Computed values

Within RPBE on rescaled r²SCAN geometries, one chlorine atom introduced into the amorphous W₆₄B₂₀N₁₆ structure (in one cell, at the most stable site, with nearby atoms W 2.45, W 2.49, W 2.66, W 2.73, N 2.77, N 2.81, N 2.81, N 2.82, W 2.93, W 3.09 Å away, without zero-point energy) (remark: not checked against measurements; a most stable site has a host atom moved to another place, and a lower one may have been missed; a learned potential made the glass) is found to have a solution energy at the most stable site (per atom, from Cl2 gas) of 1.08 eV.

Within HISS, F on O's site in amorphous In-Ga oxide (In:Ga = 1:5) (at an O site originally bonded to Ga at 1.89 Å, Ga at 1.93 Å, Ga at 2.06 Å, Ga at 2.28 Å, Fermi level at the conduction band minimum, against ½F2 and ½O2) (remark: a learned potential made the glass; not checked against measurements; one site in one model; includes a lasting rearrangement of the glass) is found to have a formation energy (charge +1) of -0.91 eV.

Mo thermal ALD on Mo(111) with a MoCp2H2–O₃–H₂ pulsing sequence (doses: 10 Pa for 2 s then 100 Pa for 10 s then 100 Pa for 10 s, with 5 s purges) was studied in a mean-field microkinetic model on r²SCAN+rVV10//rev-vdW-DF2 (worse than guessing on published processes) (remark: this model missed its lab check; the precursor already loosens a ligand as it lands; the model has no sink for the precursor's carbon, so any that stays limits growth; saturation is unsure, as dense layers rebuild the surface; no growth of Mo, with solid MoO2 favoured; that may be false, as this functional puts deposition too far uphill), where its net Mo growth per cycle (100 °C) equals 0.00 atoms/nm² and its net Mo growth per cycle (200 °C) equals 0.00 atoms/nm².

An O atom (bonded to 3 Ga; 3.69 Å from the defect) at interstitial H (charge +1; as a hydroxyl; nearest metals Ga at 2.3 Å, Ga at 2.4 Å, Ga at 2.4 Å, Ga at 2.5 Å and Ga at 2.9 Å) in amorphous Ga2O3 was studied in LAK on r²SCAN geometries (remark: such values missed their lab check; a learned potential made the glass), where its quadrupole coupling C_Q of ¹⁷O equals 5.30 MHz.

The recoil ejection of HfF from the surface of monoclinic HfO₂(1̄11), OH-terminated with 2.3 terminal and 2.3 bridging groups per nm², where F substitutes for OH at 4.6 per nm² (kick along the outward normal to the group HfF as a whole with ligands that it shared with its neighbours, which has 5 Hf-O, 1 Hf-F and 1 F-Hf bonds to the surface and whose Hf lies 1.19 Å below the highest atom, 1.31 nm² cell at 0 K) was studied in r2SCAN (remark: on a coarse k-mesh that may miss the band edges), where its calculated band gap of the slab (before the kick) equals 4.93 eV.

Within PBEsol ΔSCF on r²SCAN+rVV10 geometries, an N atom (in C8H24N4Ta; bonded to 2 C and Ta; N-C 1.45 Å, N-Ta 2.05 Å) of the adsorbed product of the step Ta(NMe2)5 → Ta(NMe2)4* + NMe2* on bare amorphous InGaZnO4 (coverage 0.86 per nm²) (remark: not checked against measurements; one small patch, and a learned potential made the glass; the product may have lower forms) is found to have a core-level N 1s binding-energy shift (relative to N bonded to 2 C and Ta in gaseous Ta(NMe2)5, a mean over 5 such atoms) of 0.66 eV.

Within HSE06, an interstitial H atom near the interface of a Si₂N₂O layer on Si(001) (0.5 Å into the Si from interface 1, bonded to 1 Si at charge +1, bonded to 1 Si at charge -1) (remark: one site in one model; includes a wider rearrangement of the stack; not converged with the cell's size; this method missed its lab check; includes rebonding) is found to have a mass-weighted displacement ΔQ between the charge states (+1/-1) of 12.0 amu^½ Å.

Within DD-PBE0 on HSE06 geometries, the B–vacancy complex (B(Ga)–V(Ga)) in zinc-blende gallium(III) arsenide (charge -1, spin 1, about Cs symmetry, nucleus: As with 3 Ga at 2.44 to 2.46 Å, 3.78 Å from the atom with the most spin, mean of 2 alike) (remark: rough, as it's sensitive to the k-mesh) is found to have a quadrupole coupling eQVzz/h of ⁷⁵As of 39.0 MHz.